Calculations on hcp Ru(11-20) with 3.8 nm⁻² of O, randomly deposited and then annealed (mean of 2 samples, 80 Å² surface cell) with r2SCAN + Boltzmann transport (remark: this method missed its lab check) yield a fraction of drift momentum lost in surface scattering, 1 - p (0 if specular) of 0.726, a (ρ_film − ρ_0)·t/2 for a thick film with two identical surfaces, averaged over current directions of 5.59 μΩ cm nm, a dρ/d(1/t) per surface in the thick-film limit, J ∥ [0001] of 3.10 μΩ cm nm and a dρ/d(1/t) per surface in the thick-film limit, J ∥ [1-100] of 8.08 μΩ cm nm.

Calculations on ideal flat Ta-terminated Ta2Si(101) surface in the CuAl2-type phase, free of adsorbates (cut with its top layer 0.34 Å above the next (Si) layer, primitive surface cell) with r2SCAN + Boltzmann transport (remark: this method missed its lab check on pure metals) yield a fraction of drift momentum lost in surface scattering, 1 - p (0 if specular) of 0.798, a (ρ_film − ρ_0)·t/2 for a thick film with two identical surfaces, averaged over current directions of 25.90 μΩ cm nm, a dρ/d(1/t) per surface in the thick-film limit, J ∥ [010] of 26.28 μΩ cm nm, a dρ/d(1/t) per surface in the thick-film limit, J ∥ [10-1] of 25.52 μΩ cm nm, a non-specularity 1 − p of electron scattering, unrelaxed geometry (0 if specular) of 0.820 and a fully diffuse value of one surface's contribution to (ρ − ρ_0)d in a thick film of 32.45 μΩ cm nm.

Calculations on bcc Mo(110) roughened by a half-monolayer strip of its own atoms between two straight steps (steps about 12.9 Å apart, 70 Å² surface cell) with PBEsol + Boltzmann transport (remark: the same calculation in r2SCAN missed its lab check) yield a fraction of drift momentum lost in surface scattering, 1 - p (0 if specular) of 0.503, a (ρ_film − ρ_0)·t/2 for a thick film with two identical surfaces, averaged over current directions of 5.15 μΩ cm nm, a Δρ·d per surface (thick-film limit, current along [1-1-1], parallel to the steps) of 3.22 μΩ cm nm and a surface-scattering resistivity × thickness per surface of a thick film, for transport across the steps along [1-12] of 7.10 μΩ cm nm.

With r2SCAN + Boltzmann transport, we obtain for CsCl-type NiAl(110) capped with a thin melt-quenched SiOCH layer (layer of 61 atoms per nm², mean of 2 samples, 93 Å² surface cell) (remark: this method missed its lab check on pure metals; a learned potential made the layer) a fraction of drift momentum lost in surface scattering, 1 - p (0 if specular) of 0.897, a (ρ_film − ρ_0)·t/2 for a thick film with two identical surfaces, averaged over current directions of 12.42 μΩ cm nm, a dρ/d(1/t) per surface in the thick-film limit, J ∥ [001] of 8.68 μΩ cm nm and a dρ/d(1/t) per surface in the thick-film limit, J ∥ [1-10] of 16.18 μΩ cm nm.